{"compound": "Mg4PdZn2", "system": "film, in (0001) orientation,, ca. 7 Å thick, in the ordered crystal's own setting, outermost Mg sites occupied by Li", "method": "GGA-PBEsol", "vacuum work function [eV]": 3.1}
{"compound": "Sc8As3PTe3", "space_group": "R-3m", "system": "neutral As-on-Te antisite, 30-atom cell", "method": "r2SCAN meta-GGA", "avg. 1NN radial relaxation around the defect (+ outward, − inward) [Å]": -0.176, "largest displacement of a host atom [Å]": 0.203}
{"compound": "La2IrRhP2O2", "space_group": "P-4m2, #115", "system": "neutral oxygen vacancy defect (Vac_O) (site 2 of 2), supercell size: 32 atoms, reference: pure elements", "method": "r2SCAN meta-GGA", "ΔEf [eV]": 5.7}
{"compound": "VN", "space_group": "I41md", "system": "Pb substituting for V, 1 in 18", "method": "PBEsol+DMFT", "largest long-lived d-shell local moment in the paramagnetic state [μ_B]": 0.295, "instantaneous d-shell moment (maximum over sites) [μ_B]": 1.711}
{"compound": "FeRh2In", "space_group": "Fm-3m, #225", "system": "(110)-oriented surface, t_film = 8.7 Å", "method": "vdW-DF-cx", "vacuum work function [eV]": 4.4}
{"compound": "ScAuGa", "space_group": "Pnma, #62", "method": "AM05", "remark": "doubtful: it includes the strain energy of another functional's geometry", "formation enthalpy [eV per atom]": -0.8}
{"compound": "ZrAg5", "space_group": "P4/mmm, #123", "system": "cadmium replacing silver (Cd_Ag) (site 3 of 3), 1-in-20 replacement", "method": "rMS-RPBEl", "remark": "doubtful: it includes the strain energy of another functional's geometry", "energy of substitution [eV]": -0.1}
{"compound": "Pb3Mn3P2TeO14", "space_group": "P321", "system": "neutral Pb vacancy, 46-atom cell", "method": "r2SCAN meta-GGA", "remark": "not the ground state", "M_tot per cell [μ_B]": 28, "largest local magnetic moment (spin contribution) [μ_B]": 4.218}
{"compound": "CaRhSn2", "space_group": "Cmcm, #63", "system": "(001)-oriented surface, t_film = 11.2 Å", "method": "r²SCAN+SOC", "vacuum work function [eV]": 4.1}
{"compound": "Cd3Hg2S3Se2", "space_group": "C2, #5", "system": "indium replacing mercury (In_Hg), 1-in-6 replacement", "method": "r2SCAN meta-GGA", "unit-cell edge length a [Å]": 13.45, "length of lattice vector b [Å]": 6.015, "cell parameter along the c axis [Å]": 9.512, "doped-site bond distance d_avg, averaged over the 4 nearest neighbours [Å]": 2.539, "change in average atomic volume [%]": 1.081}
{"compound": "β-cristobalite-type germanium oxide", "space_group": "I-42d, #122", "measured": "GeO2 (rutile, P42/mnm): band gap 4.68 eV", "method": "r2SCAN meta-GGA", "calculated lowest direct bandgap [eV]": 4.696}
{"compound": "CsCl-type IrAl", "system": "rhodium replacing iridium (Rh_Ir), 1-in-16 replacement", "method": "PET-OMat-S (machine-learned potential)", "energy of substitution [eV]": -0.3}